Calculations on ordered Sb$_2$Se$_{0.5}$Te$_{2.5}$ (space group C2/m) with rev-vdW-DF2 yield a mean interlayer distance of 10.06 angstrom. Calculations on Pd1 S6 Ta2 (space group C2/m) with PBE+D3(BJ) yield a mean interlayer distance of 5.688 angstrom. With r²SCAN+D3(BJ), we obtain for Si3GeC2O4 (space group C2) a mean interlayer distance of 6.065 angstrom. With PBE+D3(BJ), we obtain for Ga4 S1 Se1 Te2 (space group Cm) a mean interlayer distance of 8.120 angstrom.